Relaxed structures from a DFT study of these cases:
- H in place of one Ir atom in the top plane of the stepped Ir(211) surface; H sits at the side of the vacancy
- H in place of one Ir atom 0.7 Å below the stepped Ir(211) surface; H sits at the side of the vacancy
- H in place of one Ir atom 2.2 Å below the stepped Ir(211) surface; H sits at the side of the vacancy
- H in place of one Ir atom 4.6 Å below the stepped Ir(211) surface; H sits at the side of the vacancy

They can include metastable forms, forms that only their symmetry keeps from distorting, and reference structures, such as a clean host or a free molecule. Many lattices were held, and may come from another functional. Learned potentials proposed many of the starting structures, and made any amorphous part.

A slab (1 H and 55 Ir atoms), relaxed in rev-vdW-DF2 with the first 16 atoms held:
56
Lattice="8.6346 0 0 -1.7269 8.4602 0 0 0 23.7" pbc="T T F"
Ir 4.317 1.762 5.5
Ir 6.044 3.878 5.5
Ir -0.864 5.993 5.5
Ir 0.864 8.108 5.5
Ir 6.908 1.41 6.288
Ir 0 3.525 6.288
Ir 1.727 5.64 6.288
Ir 3.454 7.755 6.288
Ir 0.864 1.058 7.076
Ir 2.59 3.173 7.076
Ir 4.317 5.288 7.076
Ir 6.044 7.403 7.076
Ir 3.454 0.705 7.865
Ir 5.181 2.82 7.865
Ir 6.908 4.935 7.865
Ir 0 7.05 7.865
Ir 6.061 0.331 8.627
Ir 7.788 2.448 8.629
Ir 0.886 4.57 8.629
Ir 2.614 6.685 8.627
Ir 1.741 2.103 9.427
Ir 3.469 4.219 9.43
Ir 5.191 6.337 9.433
Ir -1.713 8.447 9.43
Ir 4.329 1.753 10.208
Ir 6.052 3.871 10.193
Ir -0.856 5.986 10.193
Ir 0.875 8.098 10.208
Ir 6.917 1.402 10.972
Ir -0.006 3.529 10.998
Ir 1.737 5.633 10.972
Ir 3.464 7.747 10.995
Ir 0.873 1.057 11.783
Ir 2.592 3.163 11.783
Ir 4.313 5.285 11.785
Ir 6.046 7.407 11.785
Ir 5.175 2.81 12.535
Ir 6.902 4.939 12.532
Ir 0.008 7.057 12.535
Ir 3.47 0.691 12.574
Ir 7.781 2.441 13.303
Ir 0.891 4.578 13.303
Ir 6.059 0.308 13.391
Ir 2.636 6.692 13.391
Ir 5.212 6.319 14.119
Ir 1.742 2.103 14.188
Ir 3.463 4.239 14.185
Ir 6.9 8.449 14.185
Ir 6.021 3.882 14.844
Ir -0.873 6.014 14.844
Ir 4.33 1.779 14.865
Ir 0.849 8.092 14.865
Ir 6.938 1.538 15.567
Ir -0.078 3.588 15.559
Ir 1.608 5.584 15.567
H 3.809 0.413 15.922

A slab (1 H and 55 Ir atoms), relaxed in rev-vdW-DF2 with the first 16 atoms held:
56
Lattice="8.6346 0 0 -1.7269 8.4602 0 0 0 23.7" pbc="T T F"
Ir 4.317 1.762 5.5
Ir 6.044 3.878 5.5
Ir -0.864 5.993 5.5
Ir 0.864 8.108 5.5
Ir 6.908 1.41 6.288
Ir 0 3.525 6.288
Ir 1.727 5.64 6.288
Ir 3.454 7.755 6.288
Ir 0.864 1.058 7.076
Ir 2.59 3.173 7.076
Ir 4.317 5.288 7.076
Ir 6.044 7.403 7.076
Ir 3.454 0.705 7.865
Ir 5.181 2.82 7.865
Ir 6.908 4.935 7.865
Ir 0 7.05 7.865
Ir 6.062 0.33 8.625
Ir 7.787 2.45 8.632
Ir 0.887 4.57 8.629
Ir 2.614 6.685 8.626
Ir 1.741 2.103 9.427
Ir 3.468 4.218 9.431
Ir 5.191 6.336 9.434
Ir -1.712 8.447 9.43
Ir 4.329 1.753 10.205
Ir 6.049 3.867 10.203
Ir -0.855 5.987 10.195
Ir 0.876 8.099 10.204
Ir 6.915 1.398 10.973
Ir -0.007 3.523 10.993
Ir 1.736 5.633 10.975
Ir 3.461 7.749 10.996
Ir 0.872 1.056 11.782
Ir 2.592 3.164 11.782
Ir 4.315 5.283 11.786
Ir 6.046 7.406 11.783
Ir 5.175 2.814 12.54
Ir 6.906 4.941 12.533
Ir 0.006 7.056 12.535
Ir 3.469 0.689 12.572
Ir 7.782 2.44 13.304
Ir 0.888 4.574 13.296
Ir 6.056 0.302 13.397
Ir 2.63 6.689 13.376
Ir 5.213 6.317 14.117
Ir 1.753 2.089 14.197
Ir 3.453 4.235 14.185
Ir 6.904 8.446 14.184
Ir 4.334 1.782 14.836
Ir -0.879 5.997 14.84
Ir 6.03 3.885 14.852
Ir 0.865 8.131 14.873
Ir 6.914 1.529 15.558
Ir -0.063 3.583 15.557
Ir 1.628 5.588 15.589
H 1.568 7.287 16.263

A slab (1 H and 55 Ir atoms), relaxed in rev-vdW-DF2 with the first 16 atoms held:
56
Lattice="8.6346 0 0 -1.7269 8.4602 0 0 0 23.7" pbc="T T F"
Ir 4.317 1.762 5.5
Ir 6.044 3.878 5.5
Ir -0.864 5.993 5.5
Ir 0.864 8.108 5.5
Ir 6.908 1.41 6.288
Ir 0 3.525 6.288
Ir 1.727 5.64 6.288
Ir 3.454 7.755 6.288
Ir 0.864 1.058 7.076
Ir 2.59 3.173 7.076
Ir 4.317 5.288 7.076
Ir 6.044 7.403 7.076
Ir 3.454 0.705 7.865
Ir 5.181 2.82 7.865
Ir 6.908 4.935 7.865
Ir 0 7.05 7.865
Ir 6.062 0.338 8.624
Ir 7.793 2.451 8.617
Ir 0.885 4.565 8.628
Ir 2.611 6.679 8.617
Ir 1.743 2.102 9.433
Ir 3.47 4.217 9.433
Ir 5.191 6.339 9.425
Ir -1.719 8.451 9.425
Ir 4.327 1.755 10.21
Ir 6.056 3.873 10.197
Ir -0.866 5.994 10.212
Ir 0.87 8.097 10.197
Ir 6.914 1.405 10.969
Ir 0.006 3.524 10.978
Ir 1.729 5.634 10.978
Ir 3.46 7.75 10.969
Ir 0.872 1.052 11.784
Ir 2.601 3.164 11.801
Ir 4.324 5.28 11.785
Ir 6.043 7.403 11.788
Ir 6.892 4.94 12.536
Ir -0.008 7.064 12.536
Ir 3.474 0.717 12.572
Ir 5.173 2.798 12.572
Ir 6.035 0.36 13.311
Ir 7.793 2.438 13.326
Ir 0.88 4.569 13.328
Ir 2.623 6.682 13.327
Ir 1.735 2.082 14.166
Ir 3.487 4.229 14.166
Ir 5.188 6.325 14.193
Ir -1.706 8.456 14.193
Ir 6.08 3.88 14.835
Ir 0.868 8.072 14.835
Ir -0.862 5.992 14.865
H 3.062 2.787 15.149
Ir 6.746 1.424 15.527
Ir 3.408 7.912 15.527
Ir -0.055 3.575 15.575
Ir 1.667 5.683 15.575

A slab (1 H and 55 Ir atoms), relaxed in rev-vdW-DF2 with the first 16 atoms held:
56
Lattice="8.6346 0 0 -1.7269 8.4602 0 0 0 23.7" pbc="T T F"
Ir 4.317 1.762 5.5
Ir 6.044 3.878 5.5
Ir -0.864 5.993 5.5
Ir 0.864 8.108 5.5
Ir 6.908 1.41 6.288
Ir 0 3.525 6.288
Ir 1.727 5.64 6.288
Ir 3.454 7.755 6.288
Ir 0.864 1.058 7.076
Ir 2.59 3.173 7.076
Ir 4.317 5.288 7.076
Ir 6.044 7.403 7.076
Ir 3.454 0.705 7.865
Ir 5.181 2.82 7.865
Ir 6.908 4.935 7.865
Ir 0 7.05 7.865
Ir 6.061 0.337 8.624
Ir 7.793 2.449 8.615
Ir 0.886 4.564 8.628
Ir 2.611 6.679 8.617
Ir 1.742 2.102 9.43
Ir 3.471 4.219 9.428
Ir 5.191 6.337 9.429
Ir -1.718 8.451 9.424
Ir 4.324 1.754 10.213
Ir 6.055 3.872 10.198
Ir -0.866 5.99 10.21
Ir 0.868 8.097 10.202
Ir 6.912 1.403 10.967
Ir 0.005 3.521 10.974
Ir 1.728 5.633 10.978
Ir 3.46 7.749 10.969
Ir 0.869 1.05 11.786
Ir 2.604 3.161 11.796
Ir 4.328 5.283 11.784
Ir 6.047 7.403 11.788
Ir 6.895 4.94 12.536
Ir -0.008 7.065 12.542
Ir 3.471 0.708 12.572
Ir 5.168 2.796 12.577
Ir 6.034 0.362 13.31
Ir 7.788 2.438 13.324
Ir 0.883 4.555 13.325
Ir 2.627 6.68 13.323
Ir 3.481 4.232 14.131
Ir 1.736 2.133 14.154
Ir 5.193 6.331 14.21
Ir -1.718 8.446 14.18
Ir 6.059 3.883 14.827
Ir -0.86 5.989 14.866
Ir 0.9 8.058 14.889
H 2.527 1.29 15.504
Ir 6.748 1.428 15.529
Ir 3.45 7.893 15.535
Ir -0.066 3.569 15.579
Ir 1.674 5.653 15.566

A slab (1 H and 55 Ir atoms), relaxed in rev-vdW-DF2 with the first 16 atoms held:
56
Lattice="8.6346 0 0 -1.7269 8.4602 0 0 0 23.7" pbc="T T F"
Ir 4.317 1.762 5.5
Ir 6.044 3.878 5.5
Ir -0.864 5.993 5.5
Ir 0.864 8.108 5.5
Ir 6.908 1.41 6.288
Ir 0 3.525 6.288
Ir 1.727 5.64 6.288
Ir 3.454 7.755 6.288
Ir 0.864 1.058 7.076
Ir 2.59 3.173 7.076
Ir 4.317 5.288 7.076
Ir 6.044 7.403 7.076
Ir 3.454 0.705 7.865
Ir 5.181 2.82 7.865
Ir 6.908 4.935 7.865
Ir 0 7.05 7.865
Ir 6.062 0.338 8.628
Ir 7.791 2.448 8.619
Ir 0.884 4.565 8.622
Ir 2.614 6.682 8.618
Ir 1.743 2.1 9.431
Ir 3.472 4.218 9.431
Ir 5.19 6.337 9.429
Ir -1.717 8.453 9.429
Ir 4.327 1.755 10.213
Ir 6.056 3.872 10.199
Ir -0.867 5.995 10.213
Ir 0.87 8.097 10.199
Ir 6.91 1.405 10.976
Ir 0.007 3.53 10.964
Ir 1.723 5.632 10.964
Ir 3.459 7.754 10.976
Ir 0.868 1.053 11.786
Ir 2.6 3.165 11.796
Ir 4.322 5.284 11.786
Ir 6.041 7.405 11.79
Ir 6.895 4.938 12.537
Ir -0.006 7.061 12.537
Ir 3.473 0.722 12.584
Ir 5.168 2.798 12.584
Ir 6.034 0.361 13.334
Ir 7.795 2.43 13.336
Ir 0.887 4.563 13.321
Ir 2.632 6.682 13.336
Ir 1.739 2.096 14.134
Ir 3.474 4.222 14.134
Ir 5.196 6.324 14.188
Ir -1.703 8.449 14.188
Ir 6.071 3.886 14.831
Ir 0.862 8.08 14.831
Ir -0.858 5.988 14.863
Ir 6.756 1.465 15.544
Ir 3.37 7.894 15.544
Ir -0.037 3.575 15.57
Ir 1.671 5.667 15.57
H 5.89 0.478 16.779

A slab (1 H and 55 Ir atoms), relaxed in rev-vdW-DF2 with the first 16 atoms held:
56
Lattice="8.6346 0 0 -1.7269 8.4602 0 0 0 23.7" pbc="T T F"
Ir 4.317 1.762 5.5
Ir 6.044 3.878 5.5
Ir -0.864 5.993 5.5
Ir 0.864 8.108 5.5
Ir 6.908 1.41 6.288
Ir 0 3.525 6.288
Ir 1.727 5.64 6.288
Ir 3.454 7.755 6.288
Ir 0.864 1.058 7.076
Ir 2.59 3.173 7.076
Ir 4.317 5.288 7.076
Ir 6.044 7.403 7.076
Ir 3.454 0.705 7.865
Ir 5.181 2.82 7.865
Ir 6.908 4.935 7.865
Ir 0 7.05 7.865
Ir 6.064 0.336 8.631
Ir 7.791 2.445 8.618
Ir 0.881 4.568 8.62
Ir 2.616 6.682 8.618
Ir 1.738 2.102 9.433
Ir 3.469 4.222 9.434
Ir 5.194 6.342 9.44
Ir -1.721 8.447 9.44
Ir 4.332 1.751 10.213
Ir 6.054 3.871 10.198
Ir -0.854 5.984 10.195
Ir 0.872 8.1 10.198
Ir 6.926 1.434 11.007
Ir 0.016 3.523 10.972
Ir 1.732 5.625 10.972
Ir 3.434 7.732 11.007
Ir 0.862 1.049 11.791
Ir 2.602 3.163 11.794
Ir 4.325 5.291 11.792
Ir 6.044 7.403 11.858
H 6.396 0.066 12.211
Ir 3.466 0.702 12.544
Ir 5.186 2.809 12.544
Ir 6.906 4.941 12.524
Ir -0.006 7.05 12.524
Ir 7.802 2.461 13.313
Ir 0.894 4.558 13.325
Ir 2.603 6.668 13.312
Ir 0.01 -0.001 14.21
Ir 1.753 2.1 14.207
Ir 3.473 4.208 14.207
Ir 5.184 6.336 14.21
Ir 4.377 1.714 14.784
Ir 6.046 3.863 14.834
Ir -0.868 5.997 14.842
Ir 0.878 8.109 14.834
Ir 6.862 1.386 15.421
Ir 3.468 7.805 15.421
Ir -0.062 3.567 15.562
Ir 1.674 5.693 15.562

A slab (1 H and 55 Ir atoms), relaxed in rev-vdW-DF2 with the first 16 atoms held:
56
Lattice="8.6346 0 0 -1.7269 8.4602 0 0 0 23.7" pbc="T T F"
Ir 4.317 1.762 5.5
Ir 6.044 3.878 5.5
Ir -0.864 5.993 5.5
Ir 0.864 8.108 5.5
Ir 6.908 1.41 6.288
Ir 0 3.525 6.288
Ir 1.727 5.64 6.288
Ir 3.454 7.755 6.288
Ir 0.864 1.058 7.076
Ir 2.59 3.173 7.076
Ir 4.317 5.288 7.076
Ir 6.044 7.403 7.076
Ir 3.454 0.705 7.865
Ir 5.181 2.82 7.865
Ir 6.908 4.935 7.865
Ir 0 7.05 7.865
Ir 6.067 0.334 8.632
Ir 7.787 2.442 8.625
Ir 0.877 4.571 8.62
Ir 2.618 6.687 8.625
Ir 1.74 2.103 9.435
Ir 3.469 4.22 9.435
Ir 5.192 6.343 9.438
Ir -1.723 8.45 9.438
Ir 4.34 1.745 10.214
Ir 6.055 3.871 10.198
Ir -0.86 5.99 10.202
Ir 0.873 8.098 10.198
Ir 6.921 1.402 11.015
Ir 0.012 3.527 10.962
Ir 1.728 5.628 10.962
Ir 3.465 7.744 11.015
Ir 0.856 1.05 11.789
Ir 2.603 3.162 11.792
Ir 4.323 5.297 11.789
Ir 6.019 7.424 11.822
Ir 3.485 0.694 12.539
Ir 5.198 2.792 12.539
Ir 6.903 4.945 12.524
Ir -0.01 7.053 12.524
Ir 7.804 2.447 13.306
Ir 0.89 4.561 13.321
Ir 2.617 6.67 13.306
Ir 8.624 0.002 14.166
Ir 1.748 2.101 14.207
Ir 3.472 4.212 14.208
Ir 5.177 6.356 14.167
Ir 4.359 1.729 14.784
Ir 6.042 3.874 14.821
Ir -0.872 6.001 14.833
Ir 0.868 8.112 14.821
Ir 6.845 1.412 15.449
Ir 3.44 7.817 15.449
Ir -0.065 3.571 15.552
Ir 1.669 5.696 15.552
H 4.785 8.429 16.494

A slab (1 H and 55 Ir atoms), relaxed in rev-vdW-DF2 with the first 16 atoms held:
56
Lattice="8.6346 0 0 -1.7269 8.4602 0 0 0 23.7" pbc="T T F"
Ir 4.317 1.762 5.5
Ir 6.044 3.878 5.5
Ir -0.864 5.993 5.5
Ir 0.864 8.108 5.5
Ir 6.908 1.41 6.288
Ir 0 3.525 6.288
Ir 1.727 5.64 6.288
Ir 3.454 7.755 6.288
Ir 0.864 1.058 7.076
Ir 2.59 3.173 7.076
Ir 4.317 5.288 7.076
Ir 6.044 7.403 7.076
Ir 3.454 0.705 7.865
Ir 5.181 2.82 7.865
Ir 6.908 4.935 7.865
Ir 0 7.05 7.865
Ir 6.06 0.331 8.615
Ir 7.794 2.456 8.616
Ir 2.61 6.639 8.638
Ir 0.893 4.571 8.652
Ir 1.74 2.123 9.432
Ir 3.448 4.23 9.448
Ir 5.193 6.327 9.434
Ir -1.714 8.45 9.432
Ir 4.325 1.759 10.197
Ir 6.051 3.871 10.196
Ir -0.828 5.975 10.206
Ir 0.854 8.086 10.212
H 2.048 6.656 10.374
Ir 6.921 1.415 10.968
Ir 0.013 3.532 10.968
Ir 3.486 7.754 10.995
Ir 0.871 1.057 11.786
Ir 2.58 3.207 11.77
Ir 4.298 5.289 11.78
Ir 6.053 7.401 11.786
Ir 3.442 0.706 12.531
Ir 5.174 2.828 12.521
Ir 6.916 4.948 12.523
Ir 0.018 7.034 12.512
Ir 6.077 0.336 13.312
Ir 7.801 2.45 13.307
Ir 0.896 4.602 13.261
Ir 2.588 6.669 13.28
Ir 1.746 2.108 14.176
Ir 3.456 4.23 14.161
Ir 5.2 6.333 14.181
Ir -1.709 8.451 14.178
Ir 4.325 1.769 14.837
Ir 6.044 3.876 14.836
Ir -0.854 5.999 14.852
Ir 0.864 8.102 14.853
Ir -0.056 3.575 15.525
Ir 1.669 5.692 15.547
Ir 3.402 7.812 15.532
Ir 6.858 1.458 15.564

A slab (1 H and 55 Ir atoms), relaxed in rev-vdW-DF2 with the first 16 atoms held:
56
Lattice="8.6346 0 0 -1.7269 8.4602 0 0 0 23.7" pbc="T T F"
Ir 4.317 1.762 5.5
Ir 6.044 3.878 5.5
Ir -0.864 5.993 5.5
Ir 0.864 8.108 5.5
Ir 6.908 1.41 6.288
Ir 0 3.525 6.288
Ir 1.727 5.64 6.288
Ir 3.454 7.755 6.288
Ir 0.864 1.058 7.076
Ir 2.59 3.173 7.076
Ir 4.317 5.288 7.076
Ir 6.044 7.403 7.076
Ir 3.454 0.705 7.865
Ir 5.181 2.82 7.865
Ir 6.908 4.935 7.865
Ir 0 7.05 7.865
Ir 6.061 0.332 8.615
Ir 7.795 2.455 8.615
Ir 0.875 4.562 8.661
Ir 2.613 6.69 8.661
Ir 1.74 2.108 9.439
Ir 5.19 6.334 9.438
Ir -1.712 8.448 9.432
Ir 3.47 4.217 9.457
H 1.941 5.467 9.824
Ir 4.324 1.756 10.197
Ir 6.052 3.872 10.197
Ir -0.832 5.982 10.208
Ir 0.881 8.079 10.208
Ir 6.917 1.403 10.97
Ir 0.004 3.515 10.977
Ir 3.465 7.753 10.977
Ir 0.871 1.05 11.788
Ir 2.583 3.19 11.783
Ir 4.299 5.291 11.783
Ir 6.053 7.397 11.788
Ir 3.447 0.695 12.524
Ir 5.176 2.825 12.523
Ir 6.916 4.945 12.524
Ir 0.031 7.025 12.494
Ir 6.074 0.33 13.311
Ir 7.8 2.443 13.311
Ir 0.896 4.594 13.26
Ir 2.586 6.665 13.26
Ir 1.747 2.1 14.182
Ir 3.458 4.227 14.162
Ir 5.2 6.329 14.182
Ir -1.708 8.445 14.179
Ir 4.326 1.761 14.836
Ir 6.048 3.87 14.836
Ir -0.853 5.995 14.847
Ir 0.864 8.098 14.847
Ir -0.052 3.571 15.526
Ir 1.67 5.688 15.54
Ir 3.399 7.798 15.526
Ir 6.859 1.451 15.565
